First-principles data

RbK5P2 [P3m1], (11-20) surface, 8.5 Å film
functional: PBEsol
remark: doubtful
workfunction: 2.24 eV